Simulation summary

At the BEEF-vdW on rev-vdW-DF2 geometries level, an ordered monolayer of the amine C4H11N (R-NH2 → RNH2*, R = butyl) on bare Co(0001) (3.81 molecules per nm², 1 per cell) (remark: this kind of calculation missed its lab check; such changes were mostly too negative) shows a WF shift vs. uncoated substrate of -2.49 eV.
At the rev-vdW-DF2 level, an ordered monolayer of the thiol C4H10S (R-SH → RS* + ½ H2, R = butyl) on adsorbate-free Mo(110) surface (surface density 4.09 molecules per nm², 2 in each cell) (remark: this kind of calculation missed its lab check; such changes were mostly too negative) shows a WF shift vs. uncoated substrate of -1.94 eV.
According to rev-vdW-DF2, an ordered monolayer of the sulfonic acid C18H38O3S (R-SO3H → RSO3* + H*, R = octadecyl, H* on a surface anion) on bare monoclinic ZrO2(-111) (2.25 molecules per nm², 1 per cell) (remark: this kind of calculation missed its lab check; such changes were mostly too negative) has a WF shift vs. uncoated substrate (flat-band vacuum-level step) of -1.05 eV.
At the BEEF-vdW on rev-vdW-DF2 geometries level, an ordered monolayer of the carboxylic acid C9H18O2 (R-COOH → RCOO* + ½ H2, R = octyl) on adsorbate-free W(110) surface (surface density 4.04 molecules per nm², 2 in each cell) (remark: this kind of calculation missed its lab check; such changes were mostly too negative; a carboxylate has bent over, and binds through its carbon too) shows a WF shift vs. uncoated substrate of -1.45 eV.
According to r2SCAN+rVV10 on rev-vdW-DF2 geometries, an ordered monolayer of the silanetriol C12H28O3Si (O-H* + R-Si(OH)3 → O-Si(OH)2R* + H2O, R = dodecyl) on (0001)-oriented α-Al₂O₃ with a hydroxylated surface (15.3 bridging OH sites/nm²) (surface density 3.41 molecules per nm², 2 in each cell) (remark: this kind of calculation missed its lab check; such changes were mostly too negative; the silanes aren't cross-linked) has a WF shift vs. uncoated substrate (flat-band vacuum-level step) of 1.38 eV.
At the rev-vdW-DF2 level, an ordered monolayer of the alcohol C4H10O (R-OH → RO* + ½ H2, R = butyl) on adsorbate-free Cu(111) surface (surface density 4.55 molecules per nm², 1 in each cell) (remark: this kind of calculation missed its lab check; such changes were mostly too negative) shows a WF shift vs. uncoated substrate of -1.65 eV.
At the BEEF-vdW on rev-vdW-DF2 geometries level, an ordered monolayer of the alcohol C12H26O (R-OH → RO* + H*, R = dodecyl, H* on a surface anion) on bare Cu2O(111) (4.84 molecules per nm², 3 per cell) (remark: this kind of calculation missed its lab check; such changes were mostly too negative; a non-stoichiometric surface may be more stable; not every molecule is bonded to the surface; protons moved, so the layer isn't quite the equation's product; includes a rearrangement of the surface) shows a WF shift vs. uncoated substrate (flat-band vacuum-level step) of -1.54 eV.
At the r2SCAN+rVV10 on rev-vdW-DF2 geometries level, an ordered monolayer of the carboxylic acid C11H5F17O2 (R-COOH → RCOO* + ½ H2, R = 1H,1H,2H,2H-perfluorodecyl) on clean (100) facet of TiN (surface density 2.8 molecules per nm², 1 in each cell) (remark: this kind of calculation missed its lab check; such changes were mostly too negative) shows a WF shift vs. uncoated substrate of 0.96 eV.
At the optB88-vdW on rev-vdW-DF2 geometries level, an ordered monolayer of the amine C18H39N (R-NH2 → RNH2*, R = octadecyl) on anatase-type TiO₂ with a clean exposed (101) plane (surface density 2.58 molecules per nm², 1 in each cell) (remark: this kind of calculation missed its lab check; such changes were mostly too negative) shows a WF shift vs. uncoated substrate (flat-band vacuum-level step) of -1.81 eV.
At the rev-vdW-DF2 level, an ordered monolayer of the aminosilane C10H17NSi (O-H* + R-SiMe2(NMe2) → O-SiMe2R* + HNMe2, R = phenyl) on α-quartz SiO₂(0001) slab with a geminal hydroxyl coverage of 9.7 OH/nm² (surface density 3.25 molecules per nm², 2 in each cell) (remark: this kind of calculation missed its lab check; such changes were mostly too negative; includes a rearrangement of the surface) shows a WF shift vs. uncoated substrate (flat-band vacuum-level step) of -1.47 eV.
According to rev-vdW-DF2, an ordered monolayer of the carboxylic acid C13H10O2 (R-COOH → RCOO* + ½ H2, R = biphenyl-4-yl) on adsorbate-free Ru(0001) surface (surface density 3.17 molecules per nm², 1 in each cell) (remark: this kind of calculation missed its lab check; such changes were mostly too negative) has a WF shift vs. uncoated substrate of -1.50 eV.
According to optB88-vdW on rev-vdW-DF2 geometries, an ordered monolayer of the phosphonic acid C18H39O3P (R-PO(OH)2 → RPO3H* + H*, R = octadecyl, H* on a surface anion) on bare rutile SnO2(110) (surface density 3.11 molecules per nm², 2 in each cell) (remark: this kind of calculation missed its lab check; sensitive to the slab's thickness; such changes were mostly too negative; a proton has passed between the heads, so the equation gives their average form) has a WF shift vs. uncoated substrate (flat-band vacuum-level step) of -1.49 eV.
At the rev-vdW-DF2 level, an ordered monolayer of the phosphonic acid C12H24F3O3P (R-PO(OH)2 → RPO3H* + H*, R = 12,12,12-trifluorododecyl, H* on a surface anion) on clean (001) surface of monoclinic WO₃ (surface density 3.69 molecules per nm², 2 in each cell) (remark: this kind of calculation missed its lab check; such changes were mostly too negative; protons moved, so the layer isn't quite the equation's product) shows a WF shift vs. uncoated substrate (flat-band vacuum-level step) of -0.74 eV.
According to BEEF-vdW on rev-vdW-DF2 geometries, an ordered monolayer of the thiol C4H10S (R-SH → RS* + ½ H2, R = butyl) on adsorbate-free Ta(110) surface (surface density 5.21 molecules per nm², 2 in each cell) (remark: this kind of calculation missed its lab check; such changes were mostly too negative) has a WF shift vs. uncoated substrate of -2.52 eV.
At the rev-vdW-DF2 level, an ordered monolayer of the phosphonic acid C4H11O3P (R-PO(OH)2 → RPO3H* + ½ H2, R = butyl) on adsorbate-free Au(111) surface (surface density 4.58 molecules per nm², 1 in each cell) (remark: this kind of calculation missed its lab check; such changes were mostly too negative; without the herringbone reconstruction) shows a WF shift vs. uncoated substrate of -1.19 eV.
According to r2SCAN+rVV10 on rev-vdW-DF2 geometries, an ordered monolayer of the alkene C10H20 (Si-H* + R-CH=CH2 → Si-CH2CH2R*, R = octyl) on H-terminated Si(100)-(2×1) (one H per dimer atom) (surface density 3.38 molecules per nm², 2 in each cell) (remark: this kind of calculation missed its lab check; such changes were mostly too negative) has a WF shift vs. uncoated substrate (flat-band vacuum-level step) of -0.70 eV.